DFT (r2SCAN) gives K3AcNb2O8 (P-3m1) an average volume per atom of 19.6 Å³/atom.

DFT (r2SCAN) gives tetragonal Zn₂Rh₂Ca (#127) an average volume per atom of 15.9 Å³/atom.